We ran r²SCAN on tetragonal Ca<sub>2</sub>Mg<sub>8</sub>NaRh<sub>4</sub> (I4/mmm, #139) and found that its cell volume per atom is 19.5 Å³/atom.
When monoclinic MoS<sub>4</sub>Te<sub>2</sub>Ti<sub>2</sub> (P2<sub>1</sub>/m, #11) is calculated with r2SCAN+rVV10, the cell volume per atom is 21.6 Å³/atom.
We ran r2SCANh on SrZn15SeS15 (Pc) and found that its cell volume per atom is 20.4 Å³/atom.
We ran r²SCAN on rhombohedral AgS<sub>2</sub>Zr (R3m, #160) (spin polarisation off) and found that its cell volume per atom is 20.4 Å³/atom.
When trigonal BeCO<sub>3</sub> (P3<sub>1</sub>21, #152) is calculated with r2SCAN+rVV10, the cell volume per atom is 8.6 Å³/atom.
We ran r²SCAN on orthorhombic GeHoIr (Pnma, #62) and found that its cell volume per atom is 18.4 Å³/atom.
When monoclinic ordered Hg<sub>0.5</sub>Cd<sub>0.5</sub>P<sub>2</sub> (P2<sub>1</sub>/c, #14) is calculated with r2SCAN+rVV10, the cell volume per atom is 23.0 Å³/atom.
We ran r2SCAN+rVV10 on tetragonal Ga<sub>2</sub>Ru<sub>3</sub>Sb<sub>5</sub> (I4/mmm, #139) and found that its cell volume per atom is 19.6 Å³/atom.
When KSrCaNClF (P3m1) is calculated with r²SCAN, the cell volume per atom is 20.3 Å³/atom.
We ran r²SCAN on Lu2O2(CN2) (P-3m1) and found that its cell volume per atom is 13.1 Å³/atom.
When monoclinic Cu<sub>2</sub>MgSe<sub>3</sub>SiTe (Cm, #8) is calculated with r²SCAN, the cell volume per atom is 23.2 Å³/atom.
When Hg4Ti6Ta4O25 (P2) is calculated with r2SCAN+U, the cell volume per atom is 12.4 Å³/atom.
When orthorhombic AlO<sub>4</sub>Pt (Cmmm, #65) is calculated with r²SCAN, the cell volume per atom is 9.9 Å³/atom.
When orthorhombic GeMg<sub>3</sub>S<sub>4</sub> (Cmmm, #65) is calculated with r2SCAN+rVV10, the cell volume per atom is 18.2 Å³/atom.
We ran r²SCAN on orthorhombic AlGe<sub>2</sub>Ru<sub>6</sub>Ti<sub>3</sub> (Immm, #71) and found that its cell volume per atom is 13.8 Å³/atom.
When tetragonal CoGeMn<sub>2</sub> (P4/nmm, #129) is calculated with r²SCAN, the cell volume per atom is 12.7 Å³/atom.